DFT (LDA) predicts that Au3SiF7 (space group Cm) has a CBM effective mass of 1.56 m_0.

OFR2 predicts that WHfSe3Te (space group P3m1) (in the WTiSe3Te lattice) has a DOS within ~0.4 eV of EF of 0.382 states/eV per atom.

DFT (r2SCAN) predicts that Y2HfP3 (space group I4/mmm) has a DOS within ~0.4 eV of EF of 0.245 states/eV per atom and a highest zone-center phonon frequency of the computed cell of 339.1 1/cm.

DFT (LDA) gives Pd7Co (space group Fm-3m) a volume of 13.8 Å3/atom.

hybrid DFT (HSE06) predicts that Sn2CGe (space group P63mc) (under biaxial strain of -1.2% in the (10-10) plane) has a DOS within ~0.2 eV of EF of 0.106 states/eV per atom, an energy relative to the unstrained structure of 3.092 meV per atom and a mean in-plane stress σ∥ (positive = tensile) of -1.979 GPa.

hybrid DFT (HSE06) gives HfIrGa5 (space group P4/mmm) a ΔHf of -0.49 eV atom⁻¹.

DFT-PBEsol gives SrAu3 (space group R-3m) a Debye characteristic temperature from elastic data of 156.6 K.

hybrid DFT (HSE06) predicts that Ru4NiPdAl4 (space group Amm2) (-1.5% [001] uniaxial strain, lateral dimensions fixed) has a DOS within ~0.2 eV of EF of 0.675 states/eV per atom, an energy relative to the unstrained structure of 3.010 meV per atom and a uniaxial stress (tension positive) of -4.926 GPa.